| crystal | case | theory | mean d_Si-N to the surface prior to the kick [angstrom] | initial Bader charge of the Si recoil atom [e] | average Bader charge on the bonded N neighbours prior to recoil [e] |
|---|---|---|---|---|---|
| bare β-Si3N4(10-10) | recoil ejection of Si from the surface, primary knock-on atom Si, 0.08 Å deeper than the outermost atom, 3 Si–N bonds to the slab, directed along the normal toward vacuum, 1.32 nm² cell, 0 K | r²SCAN | 1.64 | 2.96 | -2.28 |